Q: What does DFT-PBEsol give for the (001) surface plane of tetragonal HfNbGe (I4/mmm)?
A: The specific surface energy is 2.01 J/m².

Task: estimate the DFT-r2SCAN result for the (001) surface plane of tetragonal Hf3Ge2 (P4/mbm) (remark: on the Hf side of (001), next to Hf).
Answer: H2O dissociated-state energy with the fragments next to each other (r2SCAN meta-GGA) -3.82 eV

Q: What does DFT-HSE06 give for tetragonal gold(I) iodide (P4_2/ncm)?
A: The calculated minimum direct band gap is 2.61 eV and the calculated E_gap with SO coupling is 1.96 eV.

Task: estimate the DFT-r2SCAN result for orthorhombic BaMgO2 (Cmcm).
Answer: bulk elastic modulus 94 GPa

Task: estimate the r2SCAN+rVV10 result for tetragonal Pt2SeS (P-4m2).
Answer: bulk elastic modulus 135 GPa

Q: What does BEEF-vdW, on RPBE's structures give for the (0001) surface plane of trigonal Bi2Se (P-3m1) (slab: large)?
A: The BEEF-vdW hydrogen adsorption energy E_ads is 1.10 eV.

Q: What does DFT-r2SCAN give for the (110) surface of SmCoSi2 (Cmcm)?
A: The ΔE_ads of undissociated NH3 at the r²SCAN level is -1.06 eV.

Task: estimate the PBE0 result for triclinic SrMnHf7O16 (P1).
Answer: calculated minimum direct band gap 5.88 eV, ρ 8.88 g cm⁻³ and formation energy with respect to competing phases 41 meV atom⁻¹

Q: What does DFT-r2SCAN give for orthorhombic Y4InTe3 (Cmmm)?
A: The E_form is -1.33 eV per atom.

Task: estimate the DFT-r2SCAN result for the Au interstitial in monoclinic dysprosium oxide.
Answer: Au binding energy (one added atom) -5.65 eV

Q: What does DFT-r2SCAN give for the (001) surface of IrPTe (Pbca)?
A: The specific surface energy is 0.74 J/m².

Q: What does RPBE give for the (31-2) surface plane of monoclinic Sc4TiN5 (C2/m) (remark: on (31−2), O next to Sc, H to N and Sc)?
A: The activation barrier Ea for H2O(ads) dissociation calculated with the RPBE functional is 0.10 eV and the H2O dissociation TS energy (RPBE) is -0.26 eV.

Task: estimate the rev-vdW-DF2 result for orthorhombic YInSe3 (Cmc2_1).
Answer: V/N 29.3 A^3/atom

Task: estimate the r2SCAN+rVV10 result for Rb2CaF4 (I4/mmm).
Answer: shear modulus of elasticity 20 GPa and modulus of elasticity in tension 52 GPa

Task: estimate the DFT-r2SCAN result for the (100) surface plane of olivine-type Mg2GeS4.
Answer: ionisation energy 6.84 eV

Q: What does DFT-r2SCAN give for an isolated Sb solute atom in tetragonal Ti7Al24Sb (P4/mmm)?
A: The dopant heat of solution ΔH_sol is 0.03 eV, the dopant solution energy at the solubility limit is 0.32 eV and the ΔV per solute atom is 6.3 Å3.

Task: estimate the r2SCAN+rVV10 result for tetragonal Y2BiO2 (I4/mmm) (face: (0 0 1)).
Answer: γ_(001) for the most stable termination 1.08 J/m² and work function of the most stable (001) termination 4.94 eV

Q: What does DFT-r2SCAN give for interstitial N in γ-Ca2SiO4 (Pnma) (remark: with the framework broken)?
A: The N binding energy (one added atom) is -3.85 eV.

Q: What does DFT-r2SCAN give for Y5Si4 (Pnma)?
A: The bulk elastic modulus is 78 GPa.

Q: What does DFT-r2SCAN give for the (10-16) surface of Ni2TiSi (P63/mmc) (no spin)?
A: The workfunction is 3.97 eV.

Task: estimate the HSEsol result for Lu8CoGe3O20 (P1).
Answer: calculated minimum direct band gap 3.15 eV, ρ 7.86 g cm⁻³ and formation energy with respect to competing phases 59 meV atom⁻¹

Task: estimate the DFT-r2SCAN result for monoclinic HfSnO4 (P2/c).
Answer: shear modulus of elasticity 88 GPa and modulus of elasticity in tension 230 GPa

Q: What does DFT-r2SCAN give for FeRh5Al4 (P4/mmm)?
A: The root mean square Fermi velocity is 5.67 10⁵ m/s, the ħω_p,a is 4.22 eV, the plasma frequency for light polarized along b is 4.22 eV and the ωp,c is 3.42 eV.

Q: What does DFT-r2SCAN give for Ca24Ru5VO36 (P-3)?
A: The bulk elastic modulus is 120 GPa.